Computed values

Q: What does r²SCAN give for a (100)-oriented film of intermetallic HfTa2Al2 (thickness: approx. 11 Å, indexing: ordered cell, substitution: Ga for outermost Al)?
A: The density of states within about 0.2 eV of the Fermi level is 0.812 states/eV per atom.

Task: estimate the LDA result for a (001)-oriented film of intermetallic Y3Sc2 (~8 Å thick ({11-21} of the parent hexagonal lattice)).
Answer: density of states within about 0.2 eV of the Fermi level 1.948 states/eV per atom

Q: What does optPBE-vdW give for a (10-11)-oriented film of barium iron hydride BaFe2H6 (slab thickness of about 9 Å, surface indexed in the ordered cell)?
A: The density of states within about 0.2 eV of the Fermi level is 0.193 states/eV per atom, the spin polarisation near the Fermi level is -24.06 % and the largest spin moment on one atom is 2.686 μB.

Q: What does optB86b-vdW give for the (110) surface of Mg3IrAu2 (space group P4/mmm) (4.4 Å film)?
A: The density of states within about 0.2 eV of the Fermi level is 0.673 states/eV per atom.